Calculated properties

Within MACE-MPA-0+D3(BJ) (machine-learned potential), the (10-10) surface of GaSiO3 in P-31m (8.1 Å film) is found to have a surface formation energy of 1.29 J/m2.